DFT results

Task: estimate the r2SCAN+rVV10 result for the band of the antisymmetric deformation of CH3 bonded to Si (2 modes per cell) at the reacting site after the step SiH3CH3(g) → SiH2CH3* + H* (at the two atoms of one dimer (bare Si and bare Ge)) on clean 2×1-reconstructed Si(001) surface (2.4 nm² supercell) (remark: not checked against measurements; this method's intensities are noisy on Si and Ge, and weak ones by twofold or more; the product may have lower forms).
Answer: infrared intensity (per cell, field normal to the surface) 4.7 km/mol

Task: estimate the r2SCAN+rVV10 result for the band of the rock of CH3 bonded to N (the 3rd highest in wavenumber of 4 such; one mode per cell) at the reacting site after the step O-H* + SiMe2(NMe2)2 → O-SiMe2(NMe2)* + HNMe2 on α-cristobalite SiO2(101) with 4.9 single silanols per nm² (1.6 nm² cell) (remark: not checked against measurements; the product may have lower forms).
Answer: infrared intensity (per cell, field normal to the surface) 41 km/mol